Compound & Symmetry & Method & Result \\
\hline
K3 Nd1 O8 V2 & P2_1/m & r2SCAN & number of electrons in occupied 2p states per O atom 4.9; centre of gravity of the occupied O 2p states with respect to the top of the valence band -1.72 eV \\
Al1 F6 Pb1 Tl1 & Imma & r2SCAN & number of electrons in occupied 6p states per Pb atom 0.7; centre of gravity of the occupied Pb 6p states with respect to the top of the valence band -3.59 eV; number of electrons in occupied 3p states per Al atom 0.5; centre of gravity of the occupied Al 3p states with respect to the top of the valence band -4.85 eV; number of electrons in occupied 2p states per F atom 5.7; centre of gravity of the occupied F 2p states with respect to the top of the valence band -3.17 eV \\
Ca4Rh9Ga5 & R-3m & r2SCAN & number of electrons in occupied 4d states per Rh atom 8.5; rhodium 4d band centre (filled states only, Fermi level at zero) -2.11 eV; number of electrons in occupied 4s states per Ga atom 1.2; gallium 4s band centre (filled states only, Fermi level at zero) -6.85 eV; number of electrons in occupied 4p states per Ga atom 2.2; gallium 4p band centre (filled states only, Fermi level at zero) -3.19 eV \\
K2 Sn1 Te6 Th2 & C2/m & r2SCAN+rVV10 & number of electrons in occupied 3p states per K atom 6.0; centre of gravity of the occupied K 3p states with respect to the top of the valence band -13.83 eV; number of electrons in occupied 6d states per Th atom 2.4; number of electrons in occupied 5f states per Th atom 0.6; centre of gravity of the occupied Th 5f states with respect to the top of the valence band -1.07 eV; number of electrons in occupied 5s states per Sn atom 1.9 \\
La1 O4 Sc2 & Fd-3m & r2SCAN & number of electrons in occupied 5d states per La atom 1.3; lanthanum 5d band centre (filled states only, Fermi level at zero) -6.63 eV; number of electrons in occupied 4f states per La atom 0.3; lanthanum 4f band centre (filled states only, Fermi level at zero) -3.88 eV; number of electrons in occupied 3d states per Sc atom 1.3; scandium 3d band centre (filled states only, Fermi level at zero) -5.78 eV \\
Pt1 S4 Sc6 & Cmcm & r2SCAN & number of electrons in occupied 5d states per Pt atom 8.9; platinum 5d band centre (filled states only, Fermi level at zero) -3.66 eV; number of electrons in occupied 3d states per Sc atom 1.9; scandium 3d band centre (filled states only, Fermi level at zero) -2.92 eV; number of electrons in occupied 3p states per S atom 4.8; sulfur 3p band centre (filled states only, Fermi level at zero) -5.54 eV \\
ZnIn2Ga2 & P4/mbm & r2SCAN & number of electrons in occupied 3d states per Zn atom 9.9; zinc 3d band centre (filled states only, Fermi level at zero) -7.67 eV; number of electrons in occupied 5s states per In atom 1.3; indium 5s band centre (filled states only, Fermi level at zero) -4.37 eV; number of electrons in occupied 5p states per In atom 1.7; indium 5p band centre (filled states only, Fermi level at zero) -3.91 eV \\
C11H9Br3Cu2N2O2 & P-1 & r2SCAN+rVV10 & number of electrons in occupied 2p states per C atom 2.7; centre of gravity of the occupied C 2p states with respect to the top of the valence band -5.34 eV; number of electrons in occupied 2p states per O atom 4.7; centre of gravity of the occupied O 2p states with respect to the top of the valence band -4.25 eV; number of electrons in occupied 4p states per Br atom 5.5; centre of gravity of the occupied Br 4p states with respect to the top of the valence band -1.75 eV \\
S4 Si1 Yb2 & P2_1/m & r2SCAN & number of electrons in occupied 5d states per Yb atom 1.5; number of electrons in occupied 4f states per Yb atom 13.9; centre of gravity of the occupied Yb 4f states with respect to the top of the valence band -0.16 eV; number of electrons in occupied 3p states per Si atom 2.2; number of electrons in occupied 3p states per S atom 4.6; centre of gravity of the occupied S 3p states with respect to the top of the valence band -4.91 eV \\
In2 Pd9 Pt1 & P4/mmm & r2SCAN & number of electrons in occupied 4d states per Pd atom 9.3; palladium 4d band centre (filled states only, Fermi level at zero) -2.53 eV; number of electrons in occupied 5d states per Pt atom 9.0; platinum 5d band centre (filled states only, Fermi level at zero) -2.69 eV; number of electrons in occupied 5s states per In atom 1.1; indium 5s band centre (filled states only, Fermi level at zero) -6.20 eV \\
Al1 Fe14 Ti1 & Cmmm & r2SCAN & number of electrons in occupied 3d states per Ti atom 3.0; titanium 3d band centre (filled states only, Fermi level at zero) -2.19 eV; number of electrons in occupied 3d states per Fe atom 6.8; iron 3d band centre (filled states only, Fermi level at zero) -2.34 eV; number of electrons in occupied 3p states per Al atom 2.8; aluminum 3p band centre (filled states only, Fermi level at zero) -3.62 eV \\
Ag6 Au2 Sb1 & Immm & r2SCAN & number of electrons in occupied 4d states per Ag atom 9.9; silver 4d band centre (filled states only, Fermi level at zero) -4.77 eV; number of electrons in occupied 5d states per Au atom 9.8; gold 5d band centre (filled states only, Fermi level at zero) -4.17 eV; number of electrons in occupied 5s states per Sb atom 1.8; antimony 5s band centre (filled states only, Fermi level at zero) -9.36 eV \\